DFT results

lead zirconium oxide in R-3c, rhombohedral
functional: hybrid DFT (HSE06)
energy of formation: -2.57 eV/atom

Pb3SiGe4 in Pmm2
functional: PET-MAD-S 1.6 (machine-learned potential)
energy of formation: 0.21 eV/atom

MgIrCu₂ in P4/mmm, tetragonal
functional: hybrid DFT (HSE06)
remark: doubtful: it includes the strain energy of another functional's geometry
energy of formation: -0.12 eV/atom

Ge2SSe in I-42d
functional: r2SCAN+rVV10
energy of formation: 0.10 eV/atom

NaBiTi2O6 in C2/m
functional: hybrid DFT (HSE06)
energy of formation: -2.47 eV/atom

Li2Ta2SeS3 in P3m1
functional: RPA@r2SCAN
energy of formation: -1.43 eV/atom

MgY₂ in P4/mmm, tetragonal
functional: revTPSS
remark: doubtful: it includes the strain energy of another functional's geometry
energy of formation: -0.06 eV/atom

TaCu₂Ga₃ in P4/mmm, tetragonal
functional: DFT (PBEsol)
energy of formation: -0.06 eV/atom

MoNb2CN2 in I4/mmm
functional: MACE-MPA-0 (machine-learned potential)
energy of formation: -0.60 eV/atom

Zr₂S₃Te in Pm, monoclinic
functional: rev-vdW-DF2
remark: doubtful: it includes the strain energy of another functional's geometry
energy of formation: -1.49 eV/atom

Cd₃ZnSe₄ in P3m1, trigonal
functional: DFT (PBEsol)
energy of formation: -0.57 eV/atom

Cd₄Zn₂SeS₃Te₂ in C2, monoclinic
functional: DFT (r2SCAN)
energy of formation: -0.71 eV/atom